Simulation summary

- RhO(acac) adsorbate on Rh(100), acac: acetylacetonate: rev-vdW-DF2 (remark: this method missed its lab check) formation energy (against Rh(s), CH4(g), H2O(g) and H2(g)) 4.60 eV
- HCO on EtCp-precovered Mo(110) (2.3 EtCp/nm²), 1.75 nm² of surface per periodic cell: rev-vdW-DF2 (remark: this method missed its lab check on clean surfaces) formation energy (against CH4(g), H2O(g) and H2(g)) 0.37 eV
- C2/CoAl(110) adsorption system (Al/Co-terminated, 6.6 AlCl/nm² preadsorbed), 0.91 nm² of surface per periodic cell: optB88-vdW//rev-vdW-DF2 (remark: the same calculation in rev-vdW-DF2 missed its lab check on clean surfaces) formation energy (against CH4(g) and H2(g)) 3.60 eV
- N on O's site near the interface of amorphous SiO2 on amorphous InGaZnO4, 3.0 Å into the amorphous InGaZnO4 from interface 1, at a site bonded to 1 Ga + 1 In + 2 Zn, Fermi level at the VBM of amorphous InGaZnO4, against N2 molecules and O2 molecules: hybrid DFT (HSE06) (remark: one site in one model; includes a wider rearrangement of the stack; not converged with the cell's size; an unsure charge correction; not checked against measurements) formation energy (charge +5) -7.35 eV, formation energy (charge +4) -4.11 eV
- CH3C(O)CC(CH3)O(ads) on CoSi2(110) with Co/Si termination: rev-vdW-DF2 (remark: this method missed its lab check; the surface itself rearranges) formation energy (against CH4(g), H2O(g) and H2(g)) 4.03 eV
- SiH2I adsorbed on Si-terminated MnP-type RhSi(011) (axes b < a < c) precovered with 20.2 Rh per nm², 1.58 nm² cell: RPBE//rev-vdW-DF2 (remark: the same calculation in rev-vdW-DF2 missed its lab check on clean surfaces; an adsorbed state may be short-lived) formation energy (against SiH4(g), HI(g) and H2(g)) -2.97 eV, change in adsorption energy from the clean surface (positive if weaker) -1.51 eV
- Ni(NO) on Al-terminated NiAl(100): optB88-vdW//rev-vdW-DF2 (remark: the same calculation in rev-vdW-DF2 missed its lab check; some starts fell apart, so it may be short-lived) formation energy (against Ni(s), NH3(g), H2O(g) and H2(g)) 1.19 eV
- CH3CCHC on the (100) surface of iridium: optB88-vdW//rev-vdW-DF2 (remark: the same calculation in rev-vdW-DF2 missed its lab check) formation energy (against CH4(g) and H2(g)) 3.08 eV